{"compound": "LuSiO", "space_group": "R-3m, #166", "system": "sheared by +3.38% between the [11-20] and [1-100] axes", "method": "r²SCAN", "hole mass (harmonic mean over directions) [m_e]": 0.613, "energy relative to the unstrained cell [meV/atom]": 4.098, "shear stress [GPa]": 2.396}
{"compound": "C₁₃H₁₀N₄Te₅", "space_group": "C2, #5", "method": "rVV10", "hole mass (harmonic mean over directions) [m_e]": 1.127}
{"compound": "Na₂PdF₃Cl", "space_group": "Amm2, #38", "method": "TASK", "remark": "doubtful", "hole mass (harmonic mean over directions) [m_e]": 1.178}
{"compound": "C₂H₇NS", "space_group": "Cc, #9", "system": "at 4.5 GPa", "method": "rVV10", "hole mass (harmonic mean over directions) [m_e]": 1.368}
{"compound": "Rb₂Ag₂SnSe₄", "space_group": "C222, #21", "method": "r²SCAN", "hole mass (harmonic mean over directions) [m_e]": 0.531, "median energy of the optical transitions [eV]": 5.436}
{"compound": "Na2CdSiSe4", "space_group": "I-42m", "method": "GGA-PBEsol", "hole mass (harmonic mean over directions) [m_e]": 1.035, "elastic constant C11 [GPa]": 41.02, "elastic constant C12 [GPa]": 34.14, "elastic constant C13 [GPa]": 24.81, "elastic constant C33 [GPa]": 54.67}
{"compound": "Ba₂BiCl", "space_group": "R-3m, #166", "method": "r²SCAN", "hole mass (harmonic mean over directions) [m_e]": 0.586, "shear modulus (Hill average) [GPa]": 12.44, "Young's modulus (Hill average) [GPa]": 31.20, "elastic constant C11 [GPa]": 44.84, "elastic constant C12 [GPa]": 16.68}
{"compound": "Al2Te3", "space_group": "Imm2", "method": "WC", "hole mass (harmonic mean over directions) [m_e]": 0.685}